Relaxed structures from a DFT study of Cu on In's site at the P core of the perfect 60° dislocation in InP (F-43m)

They can include metastable forms and reference structures, such as a clean host or a free molecule. Learned potentials proposed many of the starting structures, and made any amorphous part.

The defect in the dipole's cell (CuIn287P288, charge -1, net moment 1 μB), relaxed in r2SCAN:
576
Lattice="19.6787 -20.5315 -0.9592 23.5939 20.5315 0.4259 0 0 16.707" pbc="T T T"
P 25.764 -0.477 -0.328
P 23.937 -3.853 -0.047
In 19.054 -2.974 -0.045
In 26.346 -2.996 -0.044
P 21.716 -7.26 0.124
P 29.095 -7.195 0.146
In 24.121 -6.413 0.097
P 16.714 -3.869 0.055
P 31.579 -3.573 0.097
In 12.1 -3.006 0.146
P 21.524 -17.539 0.193
In 23.984 -16.661 0.189
P 24.146 -14.094 0.215
In 26.596 -13.265 0.23
In 19.354 -13.244 0.248
P 19.385 -10.689 0.248
P 26.65 -10.676 0.195
In 21.785 -9.819 0.194
In 29.086 -9.811 0.227
In 16.914 -6.399 0.2
In 31.522 -6.232 0.197
In 16.818 -16.692 0.253
P 16.961 -14.14 0.32
In 14.643 -9.879 0.388
P 14.58 -7.359 0.405
In 34.206 -2.9 0.404
P 12.254 -10.722 0.519
In 9.859 -6.552 0.605
P 42.15 -0.475 0.567
In 37.477 0.429 0.603
P 7.444 -7.307 0.736
P 9.854 -4.047 0.731
P 35.005 -0.422 0.685
P 38.009 2.949 0.756
In 5.389 -2.931 0.895
In 33.455 4.059 0.931
In 35.866 7.296 0.875
P 33.448 6.564 0.989
P 6.152 -0.452 1.075
In 8.714 0.4 1.117
In 1.332 0.458 1.087
P 31.097 3.177 1.062
In 31.036 10.704 1.087
P 9.258 2.917 1.181
In 28.671 7.357 1.165
P 28.638 9.883 1.192
In 11.874 3.622 1.27
P 11.786 6.267 1.277
P 26.323 6.423 1.298
In 14.202 7.205 1.324
P 14.216 9.825 1.264
P 21.492 9.805 1.337
In 16.651 10.666 1.325
In 23.889 10.686 1.297
P 23.961 13.244 1.331
P 16.732 13.252 1.324
In 26.356 14.15 1.278
P 14.807 -0.507 1.389
In 26.452 3.877 1.355
P 19.117 6.377 1.387
In 21.516 7.24 1.369
In 19.179 14.085 1.359
P 19.409 16.649 1.423
P 26.568 16.7 1.369
In 21.87 17.537 1.422
P 16.851 2.946 1.46
P 24.114 2.956 1.474
In 19.25 3.805 1.483
In 17.171 0.38 1.641
P 29.322 -0.425 1.723
In 24.535 0.424 1.731
P 22.178 -0.466 1.758
In 22.666 -2.994 2.019
In 31.425 0.853 2.019
P 20.288 -3.854 2.06
P 27.683 -3.81 2.081
In 15.468 -2.912 2.085
In 30.123 -2.901 2.124
P 25.379 -7.25 2.198
In 20.493 -6.401 2.209
In 27.802 -6.389 2.218
P 17.946 -17.582 2.331
In 20.365 -16.664 2.286
P 20.532 -14.106 2.33
In 22.951 -13.236 2.304
P 22.999 -10.671 2.285
P 30.284 -10.727 2.331
In 18.199 -9.82 2.341
In 25.422 -9.825 2.277
P 18.115 -7.276 2.286
P 32.735 -7.167 2.309
P 13.169 -3.887 2.347
In 15.818 -13.253 2.422
In 13.355 -6.413 2.445
P 15.826 -10.72 2.462
In 35.207 -6.397 2.451
P 35.396 -3.816 2.499
In 11.059 -9.887 2.612
In 37.915 -3.001 2.556
P 11.021 -7.378 2.678
P 38.569 -0.494 2.683
In 41.023 0.421 2.659
In 6.303 -6.436 2.844
In 34.052 0.675 2.814
In 8.812 -3.162 2.873
In 36.957 3.914 2.858
P 37.021 6.44 2.949
P 6.406 -3.901 2.964
P 34.564 3.156 2.997
In 32.268 7.38 3.091
P 9.592 -0.728 3.246
P 2.498 -0.436 3.151
In 4.992 0.448 3.165
P 5.501 2.986 3.226
In 29.922 4.047 3.163
P 29.878 6.555 3.24
P 32.23 9.892 3.159
In 8.017 3.784 3.264
P 8.117 6.373 3.282
In 13.011 10.736 3.338
In 27.455 10.725 3.292
P 13.155 2.841 3.431
P 27.652 3.008 3.45
P 15.459 6.368 3.437
In 10.583 7.179 3.351
In 25.117 7.275 3.389
P 17.869 9.805 3.42
P 25.078 9.826 3.378
In 20.288 10.659 3.426
P 20.372 13.226 3.444
P 27.497 13.263 3.351
In 22.79 14.106 3.428
In 13.642 0.262 3.48
In 15.564 3.775 3.52
In 22.892 3.831 3.549
P 22.74 6.389 3.459
In 17.878 7.226 3.465
P 23.026 16.663 3.499
In 25.451 17.587 3.467
P 20.516 2.96 3.591
P 18.518 -0.459 3.777
In 20.892 0.413 3.794
In 28.081 0.497 3.775
P 25.766 -0.475 3.854
P 23.939 -3.851 4.132
In 19.026 -2.972 4.113
In 26.348 -2.995 4.135
P 16.678 -3.867 4.186
P 21.718 -7.26 4.302
P 29.096 -7.198 4.324
In 24.122 -6.412 4.276
P 31.579 -3.575 4.273
P 21.531 -17.542 4.363
In 16.818 -16.695 4.429
In 23.993 -16.669 4.358
P 24.15 -14.1 4.388
In 26.6 -13.271 4.408
In 19.355 -13.244 4.424
P 19.387 -10.688 4.425
P 26.652 -10.681 4.372
In 21.786 -9.819 4.372
In 29.087 -9.815 4.408
In 16.901 -6.4 4.362
In 31.522 -6.234 4.374
P 11.473 -0.638 4.415
P 16.964 -14.143 4.497
In 14.624 -9.833 4.536
P 14.541 -7.302 4.52
In 12.091 -3.1 4.536
In 34.205 -2.9 4.58
P 12.247 -10.704 4.686
P 42.157 -0.478 4.731
In 9.834 -6.602 4.792
In 37.474 0.428 4.778
P 7.42 -7.33 4.918
P 9.82 -4.115 4.945
P 35.002 -0.422 4.861
P 38.01 2.948 4.931
In 35.865 7.311 5.047
In 5.38 -2.937 5.075
In 33.456 4.064 5.106
In 1.344 0.455 5.237
P 31.099 3.179 5.238
P 33.449 6.57 5.163
P 6.079 -0.456 5.278
In 8.626 0.385 5.317
In 28.665 7.35 5.341
In 31.025 10.687 5.264
P 9.237 2.901 5.368
P 14.214 9.82 5.442
P 28.628 9.873 5.369
In 11.824 3.598 5.49
In 26.447 3.872 5.532
P 11.784 6.248 5.457
P 26.317 6.417 5.474
In 14.198 7.2 5.51
In 21.522 7.242 5.546
P 21.493 9.806 5.514
In 16.65 10.663 5.503
In 23.89 10.686 5.473
P 16.731 13.249 5.501
P 23.962 13.242 5.507
In 19.178 14.084 5.535
In 26.357 14.147 5.454
P 26.562 16.695 5.543
P 16.863 2.95 5.648
P 19.12 6.384 5.565
P 19.41 16.647 5.598
In 21.871 17.536 5.593
P 14.932 -0.545 5.743
P 24.108 2.953 5.651
In 19.264 3.816 5.663
In 17.277 0.398 5.848
P 22.147 -0.467 5.924
P 29.327 -0.424 5.899
In 24.513 0.419 5.902
P 20.269 -3.852 6.221
In 22.652 -2.993 6.188
In 31.427 0.857 6.203
P 27.686 -3.81 6.257
In 15.512 -3.007 6.286
In 30.125 -2.901 6.302
P 25.381 -7.251 6.374
In 20.484 -6.401 6.379
In 27.803 -6.389 6.395
P 17.949 -17.587 6.504
In 20.368 -16.668 6.456
P 20.534 -14.109 6.504
In 22.952 -13.239 6.476
P 23 -10.673 6.459
P 30.285 -10.741 6.51
In 18.193 -9.818 6.512
In 25.422 -9.826 6.452
P 18.103 -7.271 6.453
P 32.734 -7.171 6.486
In 15.814 -13.24 6.586
P 15.813 -10.702 6.609
In 13.37 -6.495 6.641
In 35.206 -6.399 6.627
P 13.229 -3.981 6.621
P 35.395 -3.819 6.674
In 37.913 -3.003 6.729
In 11.054 -9.904 6.796
In 41.027 0.418 6.824
P 11.016 -7.398 6.866
P 38.571 -0.496 6.855
In 6.294 -6.442 7.027
In 34.056 0.677 6.992
In 36.959 3.917 7.031
In 8.787 -3.166 7.069
P 37.02 6.444 7.118
P 6.384 -3.91 7.15
P 34.566 3.158 7.171
P 2.446 -0.438 7.331
In 4.921 0.454 7.347
In 29.919 4.044 7.338
In 32.265 7.372 7.268
P 32.225 9.883 7.337
P 5.491 2.984 7.405
P 29.874 6.551 7.416
P 9.528 -0.729 7.466
In 8.011 3.774 7.461
P 8.115 6.366 7.463
In 10.584 7.161 7.539
In 13.009 10.731 7.517
In 27.451 10.721 7.471
P 27.489 13.257 7.531
P 13.146 2.832 7.624
P 27.65 3.005 7.626
P 15.455 6.36 7.618
P 22.738 6.387 7.638
In 17.876 7.222 7.646
In 25.115 7.272 7.567
P 17.865 9.801 7.597
P 25.074 9.822 7.556
In 20.285 10.655 7.603
P 20.368 13.222 7.62
In 22.786 14.103 7.603
In 25.44 17.58 7.642
In 13.587 0.257 7.736
In 15.561 3.769 7.709
In 22.892 3.83 7.728
P 23.016 16.659 7.675
P 20.515 2.959 7.774
In 28.075 0.493 7.946
P 18.525 -0.46 7.998
P 25.759 -0.477 8.022
In 20.902 0.415 7.988
P 23.933 -3.853 8.3
In 19.05 -2.978 8.298
In 26.343 -2.996 8.306
In 24.119 -6.414 8.448
P 16.707 -3.88 8.401
P 21.523 -17.542 8.541
In 23.984 -16.662 8.532
P 26.65 -10.678 8.548
In 21.784 -9.822 8.544
P 21.713 -7.262 8.472
P 29.097 -7.2 8.5
P 31.581 -3.575 8.451
In 16.82 -16.695 8.599
P 24.146 -14.095 8.565
In 26.596 -13.267 8.583
In 19.355 -13.247 8.597
P 19.384 -10.69 8.595
In 29.088 -9.819 8.584
In 16.911 -6.417 8.551
In 31.522 -6.235 8.551
P 11.42 -0.668 8.604
P 16.961 -14.142 8.66
In 14.636 -9.872 8.716
P 14.564 -7.349 8.71
In 12.06 -3.119 8.729
In 34.208 -2.901 8.757
P 12.251 -10.722 8.864
P 42.133 -0.479 8.912
In 9.829 -6.607 8.977
P 35.011 -0.423 9.036
In 37.484 0.428 8.953
P 7.416 -7.338 9.097
P 9.793 -4.121 9.143
P 38.01 2.949 9.105
In 35.865 7.296 9.224
In 5.357 -2.94 9.259
In 33.455 4.057 9.282
P 33.448 6.562 9.339
P 6.005 -0.457 9.447
In 1.308 0.46 9.417
P 31.097 3.173 9.412
In 31.022 10.68 9.442
In 28.664 7.346 9.519
P 28.625 9.869 9.547
In 8.562 0.331 9.573
P 9.219 2.864 9.555
P 11.783 6.216 9.643
P 14.21 9.81 9.62
In 26.347 14.14 9.632
In 11.804 3.547 9.707
In 26.448 3.871 9.709
P 19.113 6.374 9.745
P 26.316 6.416 9.652
In 14.189 7.187 9.694
In 21.515 7.236 9.724
P 21.487 9.8 9.691
In 16.645 10.658 9.681
In 23.884 10.68 9.651
P 16.727 13.245 9.678
P 23.953 13.237 9.685
In 19.174 14.081 9.711
P 26.545 16.687 9.723
P 16.849 2.938 9.833
P 24.11 2.953 9.829
In 19.254 3.805 9.846
P 19.401 16.644 9.774
In 21.859 17.533 9.768
P 14.854 -0.542 10.03
P 22.163 -0.469 10.104
P 29.322 -0.427 10.072
In 17.227 0.38 10.055
In 24.525 0.42 10.079
P 20.287 -3.856 10.402
P 27.681 -3.811 10.431
In 22.666 -2.995 10.366
In 31.427 0.848 10.366
P 25.377 -7.25 10.549
In 15.516 -3.001 10.485
In 30.122 -2.903 10.476
In 20.364 -16.669 10.636
P 22.995 -10.673 10.636
In 25.419 -9.826 10.628
P 18.114 -7.281 10.638
In 20.492 -6.405 10.557
In 27.8 -6.39 10.569
P 17.944 -17.582 10.682
P 20.53 -14.109 10.681
In 22.949 -13.239 10.655
P 30.284 -10.744 10.685
In 18.199 -9.827 10.69
P 32.734 -7.173 10.663
In 15.82 -13.263 10.762
P 15.826 -10.73 10.787
In 13.374 -6.539 10.813
In 35.206 -6.4 10.805
P 13.245 -4.024 10.771
P 35.395 -3.819 10.853
In 37.914 -3.002 10.91
In 11.056 -9.926 10.972
P 11.015 -7.422 11.04
P 38.571 -0.495 11.037
In 41.025 0.421 11.013
In 6.299 -6.433 11.203
In 34.055 0.672 11.164
In 36.957 3.911 11.208
P 6.409 -3.9 11.32
In 8.81 -3.102 11.27
P 34.564 3.154 11.348
P 37.02 6.436 11.297
In 32.264 7.362 11.445
P 2.41 -0.436 11.509
In 4.863 0.474 11.503
In 29.92 4.037 11.515
P 32.223 9.872 11.512
P 5.481 2.99 11.579
In 8.008 3.786 11.63
P 8.11 6.374 11.638
P 29.873 6.544 11.592
In 27.451 10.723 11.647
P 9.636 -0.713 11.707
In 10.584 7.156 11.715
In 25.115 7.273 11.744
P 25.074 9.824 11.732
In 13.008 10.729 11.694
P 27.493 13.261 11.707
P 13.132 2.773 11.846
P 27.65 3.002 11.802
P 15.446 6.347 11.799
P 22.738 6.388 11.815
In 17.866 7.213 11.825
P 17.861 9.794 11.774
In 20.279 10.651 11.78
P 20.363 13.219 11.797
In 22.779 14.099 11.78
In 25.419 17.579 11.814
In 15.542 3.751 11.901
In 22.892 3.832 11.905
P 23.001 16.656 11.852
P 20.516 2.96 11.952
In 28.079 0.491 12.123
P 18.541 -0.46 12.171
P 25.763 -0.478 12.201
In 13.741 0.238 12.22
In 20.909 0.416 12.16
P 23.936 -3.853 12.482
In 19.059 -2.976 12.473
In 26.346 -2.997 12.485
In 24.12 -6.414 12.626
P 16.722 -3.88 12.58
P 31.578 -3.575 12.626
P 21.521 -17.54 12.722
In 23.982 -16.666 12.713
P 24.144 -14.097 12.744
P 26.648 -10.677 12.724
In 21.784 -9.821 12.724
P 21.715 -7.262 12.653
P 29.094 -7.197 12.674
In 16.915 -6.416 12.729
In 31.521 -6.234 12.726
In 16.818 -16.694 12.782
P 16.96 -14.142 12.848
In 26.594 -13.267 12.761
In 19.353 -13.247 12.776
P 19.384 -10.691 12.778
In 29.085 -9.814 12.754
In 14.645 -9.9 12.888
P 14.582 -7.382 12.875
In 12.138 -3.333 12.935
In 34.206 -2.9 12.934
P 12.251 -10.726 13.046
P 11.571 -0.862 13.11
P 42.144 -0.477 13.099
In 37.477 0.428 13.133
In 9.822 -6.651 13.152
P 35.003 -0.422 13.215
P 7.405 -7.356 13.271
P 9.799 -4.169 13.302
P 38.009 2.948 13.285
In 5.344 -2.943 13.405
In 35.864 7.292 13.403
In 33.455 4.055 13.46
P 33.447 6.56 13.518
P 5.953 -0.439 13.601
In 8.426 0.387 13.626
In 1.324 0.46 13.62
P 31.097 3.174 13.592
In 31.017 10.664 13.616
P 9.206 2.873 13.722
In 28.662 7.34 13.694
P 28.619 9.862 13.722
P 11.778 6.215 13.819
P 26.314 6.413 13.828
P 14.21 9.81 13.796
In 23.886 10.684 13.827
In 26.347 14.144 13.804
In 11.839 3.544 13.948
In 26.448 3.869 13.885
P 19.118 6.384 13.921
In 14.185 7.185 13.877
In 21.518 7.242 13.901
P 21.49 9.805 13.868
In 16.645 10.656 13.859
P 16.729 13.245 13.855
P 23.954 13.24 13.86
In 19.175 14.081 13.89
P 26.533 16.693 13.892
P 16.857 2.949 14.013
P 24.11 2.951 14.004
In 19.251 3.816 14.021
P 19.405 16.646 13.955
In 21.864 17.536 13.954
In 17.275 0.391 14.243
P 22.165 -0.468 14.282
P 29.324 -0.427 14.251
In 24.525 0.418 14.255
P 14.93 -0.461 14.418
In 22.662 -2.994 14.547
P 20.284 -3.854 14.586
P 27.683 -3.81 14.609
In 15.547 -2.934 14.649
In 31.425 0.851 14.553
P 25.378 -7.25 14.727
In 20.49 -6.401 14.736
In 27.801 -6.389 14.746
In 30.123 -2.903 14.653
In 20.364 -16.666 14.818
In 22.949 -13.239 14.833
P 22.997 -10.672 14.814
In 25.42 -9.825 14.805
P 18.112 -7.278 14.82
P 32.734 -7.168 14.839
P 17.944 -17.582 14.863
P 20.53 -14.107 14.861
In 15.818 -13.251 14.949
P 30.282 -10.728 14.858
In 18.195 -9.823 14.871
P 15.819 -10.717 14.984
In 13.416 -6.618 15.002
In 35.206 -6.397 14.981
P 13.361 -4.128 14.962
P 35.395 -3.817 15.03
In 37.914 -3.001 15.088
In 11.053 -9.925 15.155
P 11.027 -7.421 15.22
P 38.569 -0.494 15.215
In 41.024 0.421 15.193
In 34.053 0.674 15.346
In 6.282 -6.46 15.374
In 8.731 -3.184 15.388
In 36.958 3.913 15.387
P 6.342 -3.928 15.479
P 11.651 -0.754 15.48
P 34.564 3.155 15.528
P 37.021 6.438 15.478
In 32.264 7.364 15.624
P 9.459 -0.73 15.67
P 2.461 -0.434 15.704
In 4.933 0.468 15.737
In 29.919 4.041 15.693
P 32.222 9.875 15.691
P 5.484 2.995 15.765
In 8.004 3.786 15.795
P 8.113 6.376 15.815
P 29.873 6.548 15.77
In 27.448 10.715 15.825
In 10.581 7.178 15.877
In 25.116 7.272 15.921
P 25.071 9.821 15.909
In 13.01 10.736 15.867
P 27.479 13.25 15.882
P 13.14 2.621 16.009
P 27.65 3.004 15.98
P 15.447 6.33 15.969
P 22.74 6.39 15.991
In 17.859 7.209 15.999
P 17.864 9.794 15.951
In 20.281 10.653 15.957
P 20.369 13.222 15.975
In 22.786 14.104 15.959
P 23.018 16.661 16.033
In 25.442 17.583 16.003
Cu 13.645 0.353 16.144
P 20.521 2.962 16.124
In 15.473 3.708 16.061
In 22.895 3.834 16.08
In 20.928 0.421 16.348
In 28.079 0.493 16.301
P 18.572 -0.458 16.36
